DFT results

| formula | space group | system | theory | remark | result | measured |
|---|---|---|---|---|---|---|
| tetragonal CoGa2 | P4/mmm | - | r2SCAN+rVV10 | - | formation energy -0.20 eV/atom | - |
| orthorhombic Mn3Fe | Pmmm | - | PBEsol+DMFT at 600 K with a fixed double counting, paramagnetic | - | paramagnet's gap by DMFT 0.0 eV; largest instantaneous local moment along one axis by DMFT 3.40 μB; paramagnet's largest lasting local moment along one axis by DMFT 3.11 μB | - |
| monoclinic CaNbO4 | P21/c | - | r2SCAN meta-GGA | - | density 4.34 g/cm³; energy above competing phases 77 meV/atom; cohesive energy 6.15 eV/atom | - |
| LiSb3O4Cl2 | Amm2 | - | r2SCAN meta-GGA | - | net magnetic moment 0.00 μB/atom | - |
| orthorhombic LiHf2H6 | Immm | - | r2SCAN meta-GGA | - | bulk modulus 99 GPa | - |
| orthorhombic BaMg2O3 | Cmc21 | - | AFQMC on the volume (with the RPA's size correction) | - | volume by AFQMC 15.16 Å³ per atom; correction by AFQMC to the volume 0.5 %; bulk modulus by AFQMC 87.1 GPa | - |
| monoclinic CaHoV2O6(110) surface | Pc | - | r2SCAN meta-GGA | may be polar | surface energy 1.50 J/m2 | - |
| monoclinic As4Se4(100) surface | P21/c | - | r2SCAN+rVV10 | - | surface energy 0.19 J/m2 | - |
| tetragonal Na2BaSiS4(211) surface | I-42m | - | r2SCAN meta-GGA | - | surface energy 0.51 J/m2 | - |
| wurtzite ZnS | - | - | r2SCAN meta-GGA | - | formation energy -0.98 eV/atom | ZnS (sphalerite, F-43m): formation enthalpy = -205.98 kJ/mol, or -1.0674 eV/atom (298.15 K) |
| orthorhombic Y3Ni6Zn5 | Immm | u: 2.4, j: 0.93, double counting: fixed, bands: r2scan, kelvin: 600 | r2SCAN+DMFT at 600 K with U = 2.4 eV, J = 0.93 eV and a fixed double counting, paramagnetic | - | paramagnet's gap by DMFT 0.0 eV; mass enhancement by DMFT 1.02; paramagnet's largest lasting local moment along one axis by DMFT 0.04 μB; largest instantaneous local moment along one axis by DMFT 0.954 μB | - |
| BaSr2O3 | P-3m1 | - | AFQMC on cohesion (with the RPA's size correction) | - | cohesive energy by AFQMC 5.14 eV per atom; share of the cohesive energy that comes from correlation 37.5 % | - |